With HSE06, we obtain for a near-interface N dangling bond back-bonded to two Si for Si3N4 on Si(001) (1.6 Å into the amorphous Si3N4 from interface 2, total charge -1, reaction: N-H → bare N + H in a nearby bond) (remark: one path at one site in one model; the bonds that change differ from those named; the products have a lower arrangement; not checked against measurements) an energy of the final state relative to the neutral passivated site alone and an electron at the conduction edge of Si of 2.65 eV.